[r²SCAN] F₄Ge₃SiSr₄ (space group Pm, #6): enthalpy of formation = -2.36 eV per atom
[PET-OMAD-S (machine-learned potential)] Ge₂Ru₃V₂ (space group R3m, #160): enthalpy of formation = -0.35 eV per atom
[r2SCAN+SOC] Al₈LaMg₃ (space group P3m1, #156): enthalpy of formation = -0.15 eV per atom
[DFT-LDA] Ca₂GePt₂Si (space group P2₁, #4) (remark: doubtful: it includes the strain energy of another functional's geometry): enthalpy of formation = -0.92 eV per atom
[r2SCAN+D3(BJ)-ATM] GeHf₃Si₂Ti₃ (space group P6̄2m, #189): enthalpy of formation = -0.80 eV per atom
[DFT-LDA] Al₂CMo₃ (space group P4₁32, #213) (remark: doubtful: it includes the strain energy of another functional's geometry): enthalpy of formation = -0.21 eV per atom
[MACE-MPA-0 (machine-learned potential)] AlMn₃V₂ (space group P4/mmm, #123): enthalpy of formation = -0.32 eV per atom
[r²SCAN] CSSc₄Se₂ (space group I4̄m2, #119): enthalpy of formation = -1.64 eV per atom